ordered AuAsSe0.5S0.5 (Pc)
functional: HSE06+D3
average volume per atom: 23 A^3/atom

Zr3AlO (Cmcm)
functional: HSE06 hybrid DFT
average volume per atom: 17 A^3/atom

LiPtPd2 (Cmmm)
functional: r2SCAN-L
average volume per atom: 15 A^3/atom

IrB (Cmcm)
functional: r2SCAN meta-GGA
average volume per atom: 11 A^3/atom

Hf3Ni2SiGe3 (Cm)
functional: HSE06 hybrid DFT
average volume per atom: 16 A^3/atom

La3Al2Ge4 (C2/m)
functional: PET-OMAD-S (machine-learned potential)
average volume per atom: 23 A^3/atom

Ta2CSeTe (P3m1)
functional: r2SCAN+D3(BJ)
average volume per atom: 18 A^3/atom

FeMnCo2Ni8 (P-31m)
functional: r2SCAN+rVV10
average volume per atom: 11 A^3/atom